Computed values

fluorinated bixbyite Y2O3(111), 3.1 bridge-bonded F per nm², recoil ejection of O from the surface, outward normal impulse on the oxygen atom, bound to the surface via 3 yttrium neighbors and recessed 0.55 Å from the highest atom, recoil energy 10.79 eV, one trajectory in a 1.94 nm² cell at 0 K | r²SCAN molecular dynamics | oxygen height increase Δh at 48.38 fs 3.52 Å | oxygen height increase Δh at 59.63 fs 4.04 Å | oxygen height increase Δh at 71.72 fs 4.55 Å